Formula, Symmetry, System, Method, Remark, Ionization energy [eV]
zinc-blende BiGa (110) surface, -, slab thickness = 9.0 Å, DFT-PBE, -, 4.03
PNbS4 (100) surface, "I-4, tetragonal", slab thickness = 5.6 Å, DFT-PBE, "doubtful: the cells may differ in a second way, such as a distortion that only some of them made, so their differences needn't come from the stated change", 6.06
GaInSeTe, "R3m, rhombohedral", "2D sheet, 3-layer", DFT (LDA), doubtful, 4.48
WMoSe4, Pmma, "sheet, 2 layers", DFT-r2SCAN, -, 5.19
BiSbSeTe2, P2/m, "sheet, 1 layer", HSE03, -, 5.40
AlGaO3 (11-20) surface, "R3c, rhombohedral", slab thickness = 9.8 Å, PBE+D3(BJ), -, 7.06
ZrHfSr2O6 (100) surface, "I4/m, tetragonal", slab thickness = 5.7 Å, DFT-PBEsol, -, 5.35
Zr2N2ClBr, R3m, "sheet, 1 layer", DFT-HSE06, doubtful, 7.29